Q: What does r2SCAN give for Zr4Al3 (P6/mmm) (remark: without LO-TO splitting)?
A: The highest phonon wavenumber at q = 0 (without LO–TO splitting) is 388 cm⁻¹.

Task: estimate the r2SCAN+rVV10 result for Ba2ZnAsN (P21/m) (remark: without LO-TO splitting).
Answer: highest phonon wavenumber at q = 0 (without LO–TO splitting) 552 cm⁻¹